| crystal | case | theory | remark | result |
|---|---|---|---|---|
| hydrogenated amorphous silicon carbide (SiC:H) with 42% H (modelled as Si40C44H60) | one CH4 molecule, at one cell's lowest site, centred 2.24 Å from the nearest atom of the undisturbed glass, closest contact H to H 2.03 Å, at rest | r2SCAN+rVV10 | the glass is a bond-switching model | Bader charge q_mol of the molecule -0.02 e; maximum bond length in the molecule 1.091 Å; largest atomic displacement u_max (glass atoms only) 0.20 Å; ΔE_strain of the amorphous host 0.07 eV |
| CH2-bridged OSG (SiCOH) with CH2 at 25% of the bridging sites (modeled as Si32C16O48H32) | one NO molecule, at one cell's bottleneck, in a ring of 7 Si, 1 C and 6 O atoms, centred 2.06 Å from the nearest atom of the undisturbed glass, closest contact O to H 2.13 Å, at the transition state | r2SCAN+rVV10 | the glass is a bond-switching model; the search can miss sites where the gas takes an electron or reacts | Bader charge q_mol of the molecule -0.03 e; on-molecule spin as a fraction of the free-molecule spin (S/S_free) 0.96; molecular bond length d 1.162 Å; largest atomic displacement u_max (glass atoms only) 1.19 Å; ΔE_strain of the amorphous host 0.44 eV |
| methylated silica glass (SiCOH) with three Si atoms for every two methyl groups (simulation cell Si27C18O45H54) | one HCl molecule, most favorable site in one cell, center to nearest glass atom 2.73 Å before insertion, shortest contact after insertion 1.92 Å for H–O, no thermal motion | r2SCAN+rVV10 | the glass is a bond-switching model | Bader charge q_mol of the molecule 0.00 e; molecular bond length d 1.300 Å; largest atomic displacement u_max (glass atoms only) 0.23 Å; ΔE_strain of the amorphous host 0.03 eV |
| carbon-doped oxide (SiCOH) with one CH3 for every three Si (amorphous Si30C10O55H30 model) | one Cl2 molecule, most favorable site in one cell, center to nearest glass atom 2.51 Å before insertion, shortest contact after insertion 2.92 Å for Cl–H, no thermal motion | r2SCAN+rVV10 | the glass is a bond-switching model | Bader charge q_mol of the molecule 0.00 e; molecular bond length d 1.984 Å; largest atomic displacement u_max (glass atoms only) 1.81 Å; ΔE_strain of the amorphous host 0.02 eV |
| amorphous SiO2 of low density | one CO2 molecule, at one cell's bottleneck, in a ring of 12 Si and 12 O atoms, centred 2.91 Å from the nearest atom of the undisturbed glass, closest contact O to O 2.93 Å, at the transition state | r2SCAN+rVV10 | the glass is a bond-switching model; one of the path's saddles is unconfirmed, so the barrier may be too low; the top is approximate, as no saddle converged | Bader charge q_mol of the molecule -0.02 e; maximum bond length in the molecule 1.169 Å; largest atomic displacement u_max (glass atoms only) 0.43 Å; ΔE_strain of the amorphous host 0.01 eV |
| hydrogenated a-C containing 36 atom % H (C96H54 supercell) | one N2 molecule, most favorable site in one cell, center to nearest glass atom 2.86 Å before insertion, shortest contact after insertion 2.62 Å for N–H, no thermal motion | r2SCAN+rVV10 | the glass is a bond-switching model; for the intact gas, which may also react with the glass | Bader charge q_mol of the molecule -0.02 e; molecular bond length d 1.113 Å; largest atomic displacement u_max (glass atoms only) 0.01 Å; ΔE_strain of the amorphous host 0.00 eV |
| a-SiCN:H with 39 at.% H (modeled as Si36N22C28H54) | one CH4 molecule, in one cell's bottleneck (nearest atom of the empty glass 2.11 Å from its center), at the TS, where the tightest contact is H···H at 1.95 Å | r2SCAN+rVV10 | the glass is a bond-switching model | Bader charge q_mol of the molecule -0.01 e; maximum bond length in the molecule 1.092 Å; largest atomic displacement u_max (glass atoms only) 1.18 Å; ΔE_strain of the amorphous host 0.26 eV |
| hydrogenated amorphous silicon carbonitride (SiCN:H) with 21% H (modelled as Si46N32C26H28) | one H2 molecule, at one cell's lowest site, centred 2.6 Å from the nearest atom of the undisturbed glass, closest contact H to H 2.51 Å, at rest | r2SCAN+rVV10 | the glass is a bond-switching model; for the intact gas, which may also react with the glass | Bader charge q_mol of the molecule -0.01 e; molecular bond length d 0.750 Å; largest atomic displacement u_max (glass atoms only) 0.01 Å; ΔE_strain of the amorphous host 0.00 eV |
| a-Si4O5N2 | one HCl molecule, TS at one cell's bottleneck, 7 Si/1 N/6 O ring, center 2.02 Å from nearest undisplaced glass atom, min. contact H–O 2.05 Å | r2SCAN+rVV10 | a learned potential made the glass; for the intact gas, which may also react with the glass | Bader charge q_mol of the molecule -0.01 e; molecular bond length d 1.283 Å; largest atomic displacement u_max (glass atoms only) 0.55 Å; ΔE_strain of the amorphous host 1.26 eV |
| amorphous SiO2 with one OH group to six Si (modelled as Si36O75H6) | one N2 molecule, at one cell's bottleneck, centred 2.33 Å from the nearest atom of the undisturbed glass, closest contact N to O 2.66 Å, at the transition state | r2SCAN+rVV10 | the glass is a bond-switching model | Bader charge q_mol of the molecule -0.02 e; molecular bond length d 1.113 Å; largest atomic displacement u_max (glass atoms only) 0.31 Å; ΔE_strain of the amorphous host 0.16 eV |